- W4MoC5 (Cm), neutral vacant carbon site (site 5 of 5), 30-atom cell, from the pure elements: PBEsol formation energy 2.74 eV
- rock-salt ScN (Fm-3m), neutral Sc vacancy, 32-atom cell, N-rich: AM05 (remark: doubtful: it includes the strain energy of another functional's geometry) formation energy 5.60 eV
- Sc3GaAlN5 (Cm), neutral vacant scandium site (site 3 of 3), 30-atom cell, from the pure elements: MACE-MPA-0 (machine-learned potential) formation energy 7.16 eV
- ZrPtSi (Pnma), neutral Si-on-Pt antisite, 24-atom cell, from the pure elements: RPBE (remark: doubtful: it includes the strain energy of another functional's geometry) formation energy 2.14 eV
- cuprite copper(I) oxide, neutral vacant oxygen site, 24-atom cell, O-rich: MACE-MPA-0 (machine-learned potential) formation energy 2.33 eV
- Li2TaNbO6 (R3), neutral interstitial oxygen, 40-atom cell, from the pure elements: PBE formation energy 1.76 eV
- PdAu (R-3m), neutral vacant gold site, 32-atom cell, Pd-rich: LDA (remark: doubtful) formation energy 1.28 eV
- GeHfO4 (P63mc), neutral germanium-on-hafnium antisite defect, 36-atom cell, from the pure elements: MACE-MPA-0 (machine-learned potential) formation energy 5.84 eV
- NaSbSSe (R3m), neutral H interstitial, 28-atom cell, from the pure elements: PBE (remark: doubtful) formation energy 1.15 eV
- La3AgGeS7 (P63), neutral vacant lanthanum site, 24-atom cell, from the pure elements: PBEsol (remark: doubtful: it includes the strain energy of another functional's geometry) formation energy 8.41 eV
- MgZrInC (P-6m2), neutral Mg-on-In antisite (next to 6 In and 6 Zr), 32-atom cell, from the pure elements: rev-vdW-DF2 (remark: doubtful: it includes the strain energy of another functional's geometry) formation energy 1.05 eV
- BaSrZn2Ge2 (P-6m2), neutral vacant barium site, 24-atom cell, from the pure elements: PBE formation energy 2.78 eV
- TaWN2 (Pmm2), neutral hydrogen at an interstitial site, 32-atom cell, from the pure elements: PET-MAD-S 1.6 (machine-learned potential) formation energy 1.23 eV
- Ga2CS (R3m), neutral Ga vacancy (4-fold site), 28-atom cell, from the pure elements: rSCAN (remark: doubtful: it includes the strain energy of another functional's geometry) formation energy 2.96 eV
- cubic STO (Pm-3m), neutral titanium-on-strontium antisite defect, 40-atom cell, from the pure elements: SevenNet-l3i5 (machine-learned potential) formation energy 4.65 eV
- Ag12Sn3Sb (Pmm2), neutral Ag vacancy (site 5 of 8), 32-atom cell, from the pure elements: PBEsol formation energy 0.45 eV
- TaW2N3 (P31c), neutral Ta vacancy, 36-atom cell, from the pure elements: PBE formation energy -0.67 eV
- YPtBi (yttrium platinum bismuthide) (R3m), neutral platinum-on-yttrium antisite defect, under -1.5% of biaxial strain in the (111) plane, 24-atom cell, from the pure elements: PBEsol formation energy 4.48 eV
- SnGeSi4N8 (Pm), neutral vacant silicon site (site 1 of 4), 28-atom cell, from the pure elements: PBE+D3(BJ) (remark: doubtful: it includes the strain energy of another functional's geometry) formation energy 10.37 eV
- Sn3CuO4 (P4mm), neutral vacant copper site, 32-atom cell, from the pure elements: MACE-MPA-0 (machine-learned potential) (remark: doubtful: it includes the strain energy of another functional's geometry) formation energy 0.21 eV
- HfZrTiN3 (P3m1), neutral vacant nitrogen site (next to 3 Ti and 3 Zr), 24-atom cell, from the pure elements: PBE formation energy 2.86 eV
- MgZnO2 (R-3m), neutral Zn vacancy, under -1.6% of biaxial strain in the (0001) plane ({111} on the underlying cubic axes), 28-atom cell, from the pure elements: PBE formation energy 4.59 eV
- YNi2B2C (yttrium nickel borocarbide) (I4/mmm), neutral vacant boron site, 30-atom cell, from the pure elements: PET-OMat-S (machine-learned potential) formation energy 2.49 eV
- HfZrO4 (P-4m2), neutral O vacancy (10-fold site), under +2.4% of biaxial strain in the (001) plane, 48-atom cell, from the pure elements: MACE-MPA-0 (machine-learned potential) formation energy 4.41 eV